amorphous ZrAlO (atomic ratio Zr:Al:O = 18.2:18.2:63.6), interstitial silver (Ag_{i}), mean over sites
functional: HSE06
remark: this method failed its lab check; a learned potential made the glass; only 2 of 6 sites gave a value
Anderson effective correlation energy U for the +2 charge state: 0.15 eV